DFT results

ScHfRhPd (F-43m); r2SCAN (remark: metallic, and in good metals electrons carry most of the heat); bulk modulus divided by modulus of rigidity: 3.82; speed of sound (longitudinal): 4.51 km/s; shear sound velocity: 1.99 km/s; vm: 2.24 km/s; Debye temperature: 257 K; amorphous limit of the lattice thermal conductivity: 0.70 W/m-K
Sr2Rh4Sn3Bi (P-4m2); r2SCAN; avg. Bader charge (Sr): 1.43 e; avg. Bader charge (Rh): -0.90 e; avg. Bader charge (Sn): 0.23 e; avg. Bader charge (Bi): 0.08 e
HfTiPd (I4mm); r2SCAN; CIE 1976 lightness: 82; CIELAB a*: -1; color parameter b*: 2; C* (CIELAB color): 3
SrIn2 (P63/mmc); r2SCAN; bare intraband plasma frequency ħω_p: 1.64 eV; lowest unscreened intraband plasma energy over electric-field directions: 1.16 eV; position of the lowest plasmon resonance: 10.92 eV; localized surface plasmon resonance quality factor −ε1/ε2 at 633 nm: 0.27; solar-weighted absorptance of an optically thick sample: 40 %; fraction of daylight transmitted by a 10-nm-thick film: 14 %
Ra2YCr3O8 (P4/mmm); r2SCAN+U; net magnetization: 0.2 μB per atom
Ba3Pd8Au (R3m); r2SCAN; electronic density of states at the Fermi level N(EF): 0.62 per eV per atom
cubic Lu2Ge2O7; r2SCAN; bandgap pressure coefficient αP: 54.9 meV/GPa; computed V(dE_g/dV): -12.4 eV; computed direct-gap volume deformation potential aV: -13.0 eV; K: 226 GPa
Y2Cu2O5 (C2/m); r2SCAN; Néel temperature: 121 K; magnetic transition temperature (MFA): 420 K; Weiss constant θ: -294 K; width of the magnon spectrum: 385 meV; maximum magnon velocity: 180 km/s
Zr3CN2 (Immm); r2SCAN; shear modulus G: 173 GPa; Young's modulus E: 423 GPa; Poisson's ratio σ: 0.22; calculated density: 7.00 g/cm3; K: 251 GPa; elastic anisotropy index Aᵁ: 0.08
BaEuCl2F2 (P4mm); r2SCAN shifted to the HSE06 gap; n(E ⊥ c) at 589 nm: 1.73; c-axis refractive index at 589 nm: 1.71
ordered Cs0.625K0.375I (R-3m); r2SCAN+rVV10; volume per atom: 51 Å3/atom
Li2GaAlS4 (I-4); r2SCAN shifted to the HSE06 gap; energy at which direct absorption first reaches 1 per micrometre: 4.76 eV; computed E_onset − Eg: 0.19 eV; energy at which direct absorption first reaches 10 per micrometre: 5.04 eV; linear absorption coefficient (direct transitions, 589 nm): 0.00 per μm; ideal solar cell efficiency η (thickness L = 0.5 μm, direct absorption): 0.0 %
SrZnAs2 (I4/mmm); r2SCAN; shear modulus G: 37.2 GPa; Young's modulus E: 91.2 GPa; Poisson's ratio σ: 0.22; calculated density: 5.50 g/cm3; K: 54.5 GPa; elastic anisotropy index Aᵁ: 0.25
Sr2Pt6Ge3 (P-62m); r2SCAN; heat of formation: -0.7 eV per atom
CsFe(HPO4)F2 (C222_1); r2SCAN+U; shear modulus G: 26.6 GPa; Young's modulus E: 67.7 GPa; Poisson's ratio σ: 0.27; calculated density: 3.75 g/cm3; K: 49.1 GPa; elastic anisotropy index Aᵁ: 0.24
ScMg2Au3 (P4/mmm); r2SCAN; ratio of absorption cross-section to particle volume for a small sphere suspended in water at wavelengths of 400 to 700 nm: 23 μm²/μm³; ratio of absorption cross-section to particle volume for a small sphere suspended in water at wavelengths of 700 to 1350 nm: 2.9 μm²/μm³
Sr2Pd2Pt (Immm); r2SCAN; Pd 4d orbital occupancy per atom: 9.6; occupied Pd 4d band center relative to the Fermi level: -2.75 eV; Pt 5d orbital occupancy per atom: 9.3; occupied Pt 5d band center relative to the Fermi level: -2.62 eV
GdY2As3 (P-3m1); r2SCAN; magnetic polarization J: 0.54 T; spin polarisation P(EF): 24 %
Sr2SnBiP (P2_1/m), 119Sn Mössbauer spectroscopy; r2SCAN+rVV10; Sn Mössbauer shift δ (w.r.t. CaSnO3 or SnO2): 2.17 mm/s; Mössbauer quadrupole splitting of tin: 1.00 mm/s; main component Vzz of the EFG tensor at Sn: -12.0 ×10²¹ V/m²; asymmetry parameter η of the Sn EFG tensor: 0.15
GdHSe (P-6m2); r2SCAN shifted to the HSE06 gap; static index of refraction (electronic only): 2.76; electronic part of the relative permittivity (εel): 7.59; refractive index at a wavelength of 589 nm: 2.97; double refraction at long wavelengths: 0.039; optical birefringence at 589 nm: 0.026; energy at which direct absorption first reaches 1 per micrometre: 2.89 eV
Mn3O4F2 (P1); r2SCAN+U shifted to the HSE06 gap; computed E_onset − Eg: 0.29 eV; energy at which direct absorption first reaches 10 per micrometre: 1.83 eV; linear absorption coefficient (direct transitions, 589 nm): 12 per μm; ideal solar cell efficiency η (thickness L = 0.5 μm, direct absorption): 22.7 %
Bi6ZrO12 (R-3); r2SCAN; magnetic moment on the bismuth atom: 0.03 μ_B
CoCr2Se4 (C2/m); r2SCAN; Co 3d orbital occupancy per atom: 7.5; occupied Co 3d band center relative to the valence band maximum: -2.90 eV; Cr 3d orbital occupancy per atom: 4.8; occupied Cr 3d band center relative to the valence band maximum: -2.40 eV; Se 4p orbital occupancy per atom: 4.6; occupied Se 4p band center relative to the valence band maximum: -3.33 eV
YbU4N5 (R-3m); r2SCAN; D(EF) with spin-orbit interaction: 1.08 per eV per atom
PmScS3 (Pnma); r2SCAN; splitting of the top two valence bands: 0.06 eV
RbAgPaTe3 (Cmcm); r2SCAN+rVV10; energy above the convex hull: 0.0 meV per atom; cohesive energy Ec: 4.06 eV per atom; calculated density: 6.52 g/cm3; SOC-corrected formation energy: -0.989 eV per atom
Cu3(AsO4)2 (P-1); r2SCAN; shear modulus G: 38.8 GPa; Young's modulus E: 97.7 GPa; Poisson's ratio σ: 0.26; calculated density: 5.04 g/cm3; K: 49.0 GPa; elastic anisotropy index Aᵁ: 3.4; vs measured: Cu3(AsO4)2 (lammerite, P21/c): density 5.18 g/cm³
RbFeInCl6 (C2); r2SCAN+U+rVV10; net magnetization: 0.4 μB per atom
Cs2ReBr2Cl4 (I4/mmm); r2SCAN+rVV10; Cs 5p orbital occupancy per atom: 6.0; occupied Cs 5p band center relative to the valence band maximum: -6.96 eV; Re 5d orbital occupancy per atom: 5.0; occupied Re 5d band center relative to the valence band maximum: -2.83 eV; Br 4p orbital occupancy per atom: 5.4; occupied Br 4p band center relative to the valence band maximum: -2.02 eV
Ti3Ta3Ir2 (R32); r2SCAN; plasma frequency: 3.54 eV; √⟨v_F²⟩: 3.66 ×10⁵ m/s; bulk resistivity × electron mean free path: 15.4 ×10⁻¹⁶ Ω m²; smallest principal plasma frequency: 3.51 eV; ωp,max: 3.61 eV; product of resistivity and electron mean free path along the most favourable axis: 14.6 ×10⁻¹⁶ Ω m²
Hf5Fe4Ag (P4/mmm); r2SCAN; electronic density of states at the Fermi level N(EF): 0.44 per eV per atom
Ni2Cu2Zn7 (Imm2); r2SCAN; CIE 1976 lightness: 82; CIELAB a*: 5; color parameter b*: 3; C* (CIELAB color): 5